Computed values

According to HSE12s, La2SiO5 (space group C2/c, no. 15) (-3% biaxial strain in the (001) plane) (remark: doubtful) has a hole mass (harmonic mean over directions) of 2.569 m_e.

According to PBEsol+U+D3(BJ), elpasolite Cs2NaScCl6 (on the lattice of Cs2NaTbCl6) (remark: doubtful) has a hole mass (harmonic mean over directions) of 1.757 m_e.

At the mBJ level, tetragonal YNbO4 (space group I4_1/a, no. 88) (+2% biaxial strain in the (001) plane) (remark: doubtful) shows a hole mass (harmonic mean over directions) of 2.501 m_e.

At the DFT (PBEsol) level, ordered RuAsTe0.5Se0.5 (space group P-1, no. 2) (remark: doubtful) shows a hole mass (harmonic mean over directions) of 0.522 m_e.

At the hybrid DFT (HSE06) level, ordered Mg0.75Cd0.25O (space group Cmmm, no. 65) (remark: doubtful) shows a hole mass (harmonic mean over directions) of 0.967 m_e.

At the r2SCAN+rVV10 level, OsS2Cl12 (space group C2/m, no. 12) (remark: doubtful) shows a hole mass (harmonic mean over directions) of 3.951 m_e.

According to HSE12s+SOC, CH4N2S (space group P2_12_12, no. 18) (remark: doubtful) has a hole mass (harmonic mean over directions) of 1.804 m_e.

According to r2SCAN+rVV10, C8H9NOS (space group P-1) (at 1.5 GPa) has a hole mass (harmonic mean over directions) of 2.397 m_e.